[r2SCAN+rVV10] Si0.8Ca0.2O0.69N0.74 glass (remark: a learned potential made the glass; this method failed its lab check; its conductivities tend to be low): kAF (T = 100 K) = 0.433 W/m-K, kAF (T = 150 K) = 0.651 W/m-K, kAF (T = 200 K) = 0.811 W/m-K, kAF (T = 250 K) = 0.930 W/m-K, kAF (T = 400 K) = 1.14 W/m-K, kAF (T = 500 K) = 1.21 W/m-K
[r2SCAN+rVV10] (SiO2)0.715(ZrO2)0.249(B2O3)0.036 glass (remark: a learned potential made the glass; the cells have voids; this method failed its lab check; its conductivities tend to be low): kAF (T = 600 K) = 0.845 W/m-K
[r2SCAN+rVV10] 80.5In2O3·16.5SnO2·3.1ZnO glass (remark: a learned potential made the glass; this method failed its lab check; its conductivities tend to be low): kAF (T = 600 K) = 0.915 W/m-K
[r2SCAN+rVV10] (ZnO)0.18(GeO2)0.05(TeO2)0.77 glass (remark: a learned potential made the glass; this method failed its lab check; its conductivities tend to be low): kAF (T = 600 K) = 0.566 W/m-K
[r2SCAN+rVV10] (HfO2)0.452(SiO2)0.418(Al2O3)0.13 glass (remark: a learned potential made the glass; this method failed its lab check; its conductivities tend to be low): kAF (T = 100 K) = 0.345 W/m-K, kAF (T = 150 K) = 0.485 W/m-K, kAF (T = 200 K) = 0.590 W/m-K, kAF (T = 250 K) = 0.669 W/m-K, kAF (T = 400 K) = 0.806 W/m-K, kAF (T = 500 K) = 0.854 W/m-K
[r2SCAN+rVV10] B52H23N15Si10 glass (2.345 g/cc) (remark: a learned potential made the glass; this method failed its lab check; its conductivities tend to be low): kAF (T = 600 K) = 1.42 W/m-K
[r2SCAN+rVV10] (Ta2O5)0.818(TiO2)0.182 glass (remark: a learned potential made the glass; this method failed its lab check; its conductivities tend to be low): kAF (T = 100 K) = 0.354 W/m-K, kAF (T = 150 K) = 0.476 W/m-K, kAF (T = 200 K) = 0.563 W/m-K, kAF (T = 250 K) = 0.627 W/m-K, kAF (T = 400 K) = 0.736 W/m-K, kAF (T = 500 K) = 0.773 W/m-K
[r2SCAN+rVV10] (Al2O3)0.562(SiO2)0.344(BaO)0.094 glass (remark: a learned potential made the glass; this method failed its lab check; its conductivities tend to be low): kAF (T = 100 K) = 0.457 W/m-K, kAF (T = 150 K) = 0.699 W/m-K, kAF (T = 200 K) = 0.880 W/m-K, kAF (T = 250 K) = 1.01 W/m-K, kAF (T = 400 K) = 1.24 W/m-K, kAF (T = 500 K) = 1.31 W/m-K
[r2SCAN+rVV10] amorphous Zr77Al12Ti11 oxide (remark: a learned potential made the glass; this method failed its lab check; its conductivities tend to be low): kAF (T = 600 K) = 1.24 W/m-K
[r2SCAN+rVV10] (TiO2)0.73(PbO)0.27 glass (remark: a learned potential made the glass; this method failed its lab check; its conductivities tend to be low): kAF (T = 600 K) = 1.00 W/m-K
[r2SCAN+rVV10] (Al2O3)0.638(HfO2)0.276(Lu2O3)0.086 glass (remark: a learned potential made the glass; this method failed its lab check; its conductivities tend to be low): kAF (T = 600 K) = 1.27 W/m-K
[r2SCAN+rVV10] (Al2O3)0.754(MgO)0.246 glass (remark: a learned potential made the glass; this method failed its lab check; its conductivities tend to be low): kAF (T = 600 K) = 1.89 W/m-K